Simulation summary

tetragonal Ta2Se(001) deposited on cubic YN(100) / r2SCAN+rVV10 (remark: this method failed a lab check: work of separation) / ideal work of separation 0.60 J/m^2
P42/mnm NiF2(100) on I41/amd TiO2(101) / r2SCAN+rVV10 / ideal work of separation 0.85 J/m^2 / d_min (film–substrate) 1.91 Å / interface dipole Δ 0.44 eV
monoclinic YNbO4(010) deposited on monoclinic Ta2O5(111) / r2SCAN+rVV10 / ideal work of separation 1.17 J/m^2 / d_min (film–substrate) 2.05 Å / interface dipole Δ 0.01 eV
ferroelectric orthorhombic HfO2(100) deposited on tetragonal Sr4As2O(001) / r2SCAN+rVV10 / ideal work of separation 1.27 J/m^2 / d_min (film–substrate) 2.50 Å / interface dipole Δ 1.49 eV
cubic CsAu(110) deposited on pyrochlore Ca2Ta2O7(110) / r2SCAN+rVV10 / ideal work of separation 0.71 J/m^2 / d_min (film–substrate) 2.62 Å / interface dipole Δ -1.26 eV
cubic CdS(110) deposited on tetragonal CuGaTe2(110) / r2SCAN+rVV10 / work of separation W_sep 1.04 J/m^2 / closest approach of atoms across the junction 2.26 Å / interface dipole Δ 0.11 eV
Fm-3m YSe(100) on P-4m2 AlInAs2(001) [zincblende (100)] / r2SCAN+rVV10 (remark: this method failed a lab check: work of separation) / ideal work of separation 1.17 J/m^2
cubic Ir(111) deposited on hexagonal Y5Ge3(0001) / r2SCAN+rVV10 / ideal work of separation 3.92 J/m^2 / d_min (film–substrate) 2.44 Å / interfacial contact potential 1.84 eV
cubic Co2MnSi(111) deposited on trigonal Ho2O2Se(0001) / r2SCAN+rVV10 (remark: this method failed a lab check: work of separation) / ideal work of separation 2.50 J/m^2
tetragonal CoPt(100) deposited on hexagonal Co(10-10) / r2SCAN+rVV10 / ideal work of separation 4.10 J/m^2 / d_min (film–substrate) 2.23 Å / interfacial contact potential -0.30 eV
Cu(001) on Sb2O3(100) (valentinite structure) / r2SCAN+rVV10 (remark: this method failed a lab check: a work of adhesion's change between two substrates) / ideal work of separation 0.54 J/m^2 / work of adhesion (capped at twice the metal surface energy) 0.54 J/m^2 / Young contact angle θY 137 deg
cubic NiAl(110) deposited on rhombohedral MgAl2Se4(0001) / r2SCAN+rVV10 (remark: this method failed a lab check: work of separation) / ideal work of separation 0.27 J/m^2
cubic SrO(100) deposited on chalcopyrite CaGeN2(100) / r2SCAN+rVV10 / ideal work of separation 1.11 J/m^2 / d_min (film–substrate) 1.85 Å / interface dipole Δ -2.65 eV
fluorite CaF2(111) deposited on hexagonal WSe2(0001) / r2SCAN+rVV10 / ideal work of separation 0.25 J/m^2 / d_min (film–substrate) 3.07 Å / interface dipole Δ 0.18 eV
monoclinic La2Si2O7(011) deposited on cubic GaP(110) / r2SCAN+rVV10 / ideal work of separation 0.83 J/m^2 / d_min (film–substrate) 1.95 Å / interface dipole Δ -3.11 eV
MoSi2-type TaNi2(110) deposited on cubic Co2MnSi(111) / r2SCAN+rVV10 / ideal work of separation 4.19 J/m^2 / d_min (film–substrate) 2.31 Å / interfacial contact potential -0.36 eV
P42/mnm SnO2(101) on P21/c Bi2O3(010) / r2SCAN+rVV10 / ideal work of separation 1.08 J/m^2 / d_min (film–substrate) 1.97 Å / interface dipole Δ 1.37 eV
cubic ZrN(100) deposited on cubic BeSe(100) / r2SCAN+rVV10 (remark: this method failed a lab check: work of separation) / ideal work of separation 1.46 J/m^2
orthorhombic InI(001) deposited on cubic GaAs(110) / r2SCAN+rVV10 / ideal work of separation 0.52 J/m^2 / d_min (film–substrate) 2.75 Å / interface dipole Δ -0.67 eV
hexagonal NbB2(0001) deposited on trigonal Si3N4(10-10) / r2SCAN+rVV10 (remark: this method failed a lab check: work of separation) / ideal work of separation 3.76 J/m^2
413 MAX phase AlTi4N3(0001) deposited on orthorhombic LaInO3(110) / r2SCAN+rVV10 (remark: this method failed a lab check: work of separation) / ideal work of separation 3.57 J/m^2
monoclinic tungsten trioxide-type WO3(−101)–W(110) interface / r2SCAN+rVV10 (remark: this method failed its lab check) / ideal work of separation 1.34 J/m^2 / work of adhesion (capped at twice the metal surface energy) 1.34 J/m^2 / Young contact angle θY 131 deg
orthorhombic LaYO3(100) deposited on half-Heusler NbFeSb(110) / r2SCAN+rVV10 / ideal work of separation 2.13 J/m^2 / d_min (film–substrate) 1.99 Å / interface dipole Δ -1.43 eV
rhombohedral Pt3Te4(0001) deposited on cubic ZrB12(111) / r2SCAN+rVV10 / ideal work of separation 1.13 J/m^2 / d_min (film–substrate) 2.27 Å / interfacial contact potential -0.61 eV
hexagonal ZnS(0001)A [4H polytype] deposited on trigonal CaI2(0001) / r2SCAN+rVV10 / ideal work of separation 0.40 J/m^2 / d_min (film–substrate) 2.63 Å / interface dipole Δ -0.17 eV
Au(111) on LiF(110) (rock salt structure) / r2SCAN+rVV10 (remark: this method failed a lab check: a work of adhesion's change between two substrates) / ideal work of separation 0.48 J/m^2 / work of adhesion (capped at twice the metal surface energy) 0.48 J/m^2 / Young contact angle θY 127 deg
MAX-phase Ti2AlN(0001) deposited on C49 ZrSi2(010) / r2SCAN+rVV10 / ideal work of separation 5.38 J/m^2 / d_min (film–substrate) 2.56 Å / interfacial contact potential -0.52 eV
rhombohedral perovskite-type LaAlO3(10−14)–TiN(001) interface / r2SCAN+rVV10 (remark: this method failed a lab check: a work of adhesion's change between two substrates) / ideal work of separation 1.17 J/m^2 / work of adhesion (capped at twice the metal surface energy) 1.17 J/m^2 / Young contact angle θY 110 deg
C49 ZrSi2(001) deposited on trigonal Si3N4(10-10) / r2SCAN+rVV10 (remark: this method failed a lab check: work of separation) / ideal work of separation 2.28 J/m^2
rhombohedral trifluoride-type AlF3(01−12)–Sn(100) interface / r2SCAN+rVV10 (remark: this method failed a lab check: a work of adhesion's change between two substrates) / ideal work of separation 0.22 J/m^2 / work of adhesion (capped at twice the metal surface energy) 0.22 J/m^2 / Young contact angle θY 129 deg
P-4m2 InGaAs2(100) [zincblende (110)] on Pnma SnSe(100) / r2SCAN+rVV10 / ideal work of separation 0.40 J/m^2 / d_min (film–substrate) 2.72 Å / interface dipole Δ 0.60 eV
hexagonal LaZn5(10-10) deposited on orthorhombic IrGe(101) / r2SCAN+rVV10 / ideal work of separation 3.13 J/m^2 / d_min (film–substrate) 2.44 Å / interfacial contact potential -1.06 eV